Calculated properties

rev-vdW-DF2 gives the band of the C-O stretch of O bonded to C and Hf (mixed with the rock of CH3 bonded to C; the lower in wavenumber of 2 such; 2 modes per cell) at the reacting site after the step O-H* + Hf(OiPr)4 → O-Hf(OiPr)3* + iPrOH on α-cristobalite SiO2(101) with 4.9 single silanols per nm² (1.6 nm² cell) (remark: not checked against measurements; the product may have lower forms) an infrared intensity (per cell, field normal to the surface) of 180 km/mol.